Simulation summary

Q: What does the study of a defect (r²SCAN+rVV10, against HSE06's band edges) give for an interstitial Cu atom in Zn$_{2}$Sn$_{2}$SbP$_{3}$ [C2, #5]?
A: The defect's formation energy in mid-gap, under the growth that favours it is 1.25 eV and the interstitial's formation energy in mid-gap, from its element is 1.25 eV.

Q: What does the study of a defect (r²SCAN, against HSE06's band edges) give for an Ag dopant on a Zn site in Zn$_{3}$BeO$_{4}$ [I$\bar{4}$2m, #121]?
A: The defect's formation energy in mid-gap, under the growth that favours it is 1.58 eV.